According to one-shot HSE06 on r2SCAN+rVV10 orbitals and geometries, a polar o-phase (Pca21) HfO2 (001) film with 6 layers of metal ions and vacuum on both sides (polar axis c, 1×2 cell, with 2 × (OH⁻ added on the positive face and H⁺ added on the negative face), doped with 1 Nb for Hf and 1 N for O per 52 Å² cell, dopants in the outermost cation layer at the polarization's positive face) (remark: not checked against measurements; includes a lasting rearrangement of the host) has a solution energy (taking up monoclinic NbON and giving off monoclinic HfO2) of -0.650 eV per Nb.